Computed values

Crystal  Case  Functional  Remark  Result
pristine (010) facet of Pnma NiSi (smallest lattice constant b)  surface Si atom (bonded to 4 Ni and Si, and to Cl of the adsorbate; 0.1 Å above the adsorbate-free surface's top heavy atom) beside intact adsorbed MoOCl4, surface concentration Γ = 0.89 nm⁻²  PBEsol ΔSCF on r²SCAN+rVV10 geometries  its lab check passed, but had no case like this; the thin slab distorts; the surface is metastable, as it has a lower form; at best metastable, as a reacted form is lower  Si 2p3/2 XPS peak position on a Fermi-referenced binding-energy scale calibrated with one measured line 100.01 eV; Si 2p3/2 binding energy shift relative to the substrate peak 0.24 eV
Ru(0001) (clean surface)  Si atom (bonded to 4 Cl) of intact adsorbed SiCl4, surface concentration Γ = 0.99 nm⁻²  PBEsol ΔSCF on r²SCAN+rVV10 geometries  its lab check passed, but had no case like this; at best metastable, as a reacted form is lower  Si 2p3/2 XPS peak position on a Fermi-referenced binding-energy scale calibrated with one measured line 103.01 eV
bare Si(100) p(2×2) surface with tilted dimers  surface Si atom (bonded to 3 Si, and to C of the adsorbate; 0.4 Å below the adsorbate-free surface's top heavy atom; one of 4 alike) beside intact adsorbed pyrrole, surface concentration Γ = 0.85 nm⁻²  HSE06 ΔSCF on r²SCAN+rVV10 geometries  -  BE(Si 2p3/2) relative to E_vac of the surface prior to adsorption (single-line experimental calibration) 104.21 eV; Si 2p3/2 binding energy shift relative to the substrate peak -0.08 eV
pristine (0001) facet of β-phase Si3N4  surface Si atom (bonded to 3 N, and to Cl of the adsorbate; 0.3 Å below the adsorbate-free surface's top heavy atom) beside reacted SiCl4 (split into Cl3Si (on N and Si) and Cl (on Si)), surface concentration Γ = 0.67 nm⁻²  r²SCAN ΔSCF on r²SCAN+rVV10 geometries  its lab check passed, but had no case like this; the surface is metastable, as it has a lower form; other products may be lower  BE(Si 2p3/2) relative to E_vac of the surface prior to adsorption (single-line experimental calibration) 107.32 eV; Si 2p3/2 binding energy shift relative to the substrate peak 0.51 eV; initial-state term of ΔEB(Si 2p3/2) relative to the substrate line 0.57 eV; Si 2p3/2 XPS shift due to final-state effects, measured from the substrate's own peak -0.06 eV
bare C54-TiSi2(001)  Si atom (in H7NSi3; bonded to 2 H and N, and to Si and Ti of the surface) of reacted trisilylamine (split into H8NSi3 (on Si and Ti) and H (on Si and Ti)), coverage 0.64 per nm²  PBEsol ΔSCF on r²SCAN+rVV10 geometries  its lab check passed, but had no case like this; the thin slab distorts; the surface is metastable, as it has a lower form; other products may be lower  Si 2p3/2 XPS peak position on a Fermi-referenced binding-energy scale calibrated with one measured line 100.62 eV; Si 2p3/2 binding energy shift relative to the substrate peak 1.46 eV
RuAl(110) (clean surface)  Si atom (in SiH; bonded to H, and to 2 Ru of the surface; one of 2 alike) of reacted Si2H6 (split into 2 × SiH (on Ru) and 4 × H (on Ru)), surface concentration Γ = 1.00 nm⁻²  RPBE ΔSCF on r²SCAN+rVV10 geometries  its lab check passed, but had no case like this; other products may be lower  Si 2p3/2 XPS peak position on a Fermi-referenced binding-energy scale calibrated with one measured line 99.19 eV
Si-terminated bare CoSi2(111) surface (outermost trilayer Si-Co-Si)  surface Si atom (bonded to 3 Co and Si, and to Cl and W of the adsorbate; 0.1 Å above the adsorbate-free surface's top heavy atom) beside reacted WCl5 (split into Cl2W (on Co and Si), 2 × Cl (on Si) and Cl (on Co and Si)), surface concentration Γ = 0.91 nm⁻²  RPBE ΔSCF on r²SCAN+rVV10 geometries  its lab check passed, but had no case like this; other products may be lower  Si 2p3/2 XPS peak position on a Fermi-referenced binding-energy scale calibrated with one measured line 99.65 eV; Si 2p3/2 binding energy shift relative to the substrate peak 0.16 eV
uncovered, distorted (100) face of TaN in its cubic phase  Si atom (in Cl2HSi; bonded to H and 2 Cl, and to Ta of the surface) of reacted SiHCl3 (split into Cl2HSi (on Ta) and Cl (on Ta)), surface concentration Γ = 0.65 nm⁻²  RPBE ΔSCF on r²SCAN+rVV10 geometries  its lab check passed, but had no case like this; the thin slab distorts; the surface is metastable, as it has a lower form; the slab is probably too thin, so it may be 0.4 eV off; other products may be lower  Si 2p3/2 XPS peak position on a Fermi-referenced binding-energy scale calibrated with one measured line 101.36 eV
GaN(10-10) (clean surface)  Si atom (in ClH2Si; bonded to 2 H and Cl, and to N of the surface) of reacted SiH2Cl2 (split into ClH2Si (on Ga and N) and Cl (on Ga)), surface concentration Γ = 1.01 nm⁻²  r²SCAN ΔSCF on r²SCAN+rVV10 geometries  its lab check passed, but had no case like this; other products may be lower  BE(Si 2p3/2) relative to E_vac of the surface prior to adsorption (single-line experimental calibration) 106.80 eV
am-SiO2 with a surface F concentration of 4.1 at./nm²  surface Si atom (bonded to F and 2 O, and to O of the adsorbate; 1.2 Å below the adsorbate-free surface's top heavy atom) beside reacted butanal (inserted into a surface Si-O bond), surface concentration Γ = 0.69 nm⁻²  HSE06 ΔSCF on r²SCAN+rVV10 geometries  its lab check passed, but had no case like this; one small patch, and a learned potential made the glass; the surface is metastable, as it has a lower form; other products may be lower  BE(Si 2p3/2) relative to E_vac of the surface prior to adsorption (single-line experimental calibration) 109.50 eV; Si 2p3/2 binding energy shift relative to the substrate peak -0.07 eV
Mo(110) (clean surface)  Si atom (bonded to 4 Mo of the surface) of reacted SiCl2 (split into Si (on Mo) and 2 × Cl (on Mo)), surface concentration Γ = 0.89 nm⁻²  PBEsol ΔSCF on r²SCAN+rVV10 geometries  its lab check passed, but had no case like this; other products may be lower  Si 2p3/2 XPS peak position on a Fermi-referenced binding-energy scale calibrated with one measured line 98.41 eV
hydrogen-passivated Si0.5Ge0.5(100)-2×1 surface (one H on each dimer atom)  surface Si atom (bonded to H, Si and Ge, and to Cl of the adsorbate; level with the adsorbate-free surface's top heavy atom) beside reacted GeCl4 (split into Cl3Ge (on Ge) and Cl (on Si)), surface concentration Γ = 0.82 nm⁻²  HSE06 ΔSCF on r²SCAN+rVV10 geometries  its lab check passed, but had no case like this; one random arrangement of the alloy; other products may be lower  BE(Si 2p3/2) relative to E_vac of the surface prior to adsorption (single-line experimental calibration) 105.05 eV; Si 2p3/2 binding energy shift relative to the substrate peak 1.05 eV
hydroxylated monoclinic HfO2(-111), with 2.3 terminal OH and 2.3 bridging OH per nm²  Si atom (in Cl5Si2; bonded to 3 Cl and Si, and to O of the surface) of reacted Si2Cl6 (split into Cl5Si2 (on Hf and O) and Cl (on Hf)), coverage 0.76 per nm²  HSE06 ΔSCF on r²SCAN+rVV10 geometries  its lab check passed, but had no case like this; other products may be lower  BE(Si 2p3/2) relative to E_vac of the surface prior to adsorption (single-line experimental calibration) 107.71 eV
hydroxyl-covered α-Al2O3(1-102) bearing 4.1 bridging and 4.1 terminal OH per nm²  Si atom (in C3H9Si; bonded to 3 C, and to O of the surface) of the adsorbed product of the step O-H* + SiMe3(NMe2) → O-SiMe3* + HNMe2, surface concentration Γ = 0.82 nm⁻²  PBEsol ΔSCF on r²SCAN+rVV10 geometries  its lab check passed, but had no case like this; the product may have lower forms  BE(Si 2p3/2) relative to E_vac of the surface prior to adsorption (single-line experimental calibration) 105.07 eV
Rh(111) (clean surface)  Si atom (in C2H6NSi; bonded to N, and to 3 Rh of the surface) of reacted SiH3(NMe2) (split into C2H6NSi (on Rh) and 3 × H (on Rh)), surface concentration Γ = 1.01 nm⁻²  RPBE ΔSCF on r²SCAN+rVV10 geometries  its lab check passed, but had no case like this; other products may be lower  Si 2p3/2 XPS peak position on a Fermi-referenced binding-energy scale calibrated with one measured line 99.40 eV
Cu(111) (clean surface)  Si atom (bonded to 3 O and C) of intact adsorbed Si(nPr)(OMe)3, surface concentration Γ = 0.67 nm⁻²  r²SCAN ΔSCF on r²SCAN+rVV10 geometries  its lab check passed, but had no case like this  Si 2p3/2 XPS peak position on a Fermi-referenced binding-energy scale calibrated with one measured line 102.40 eV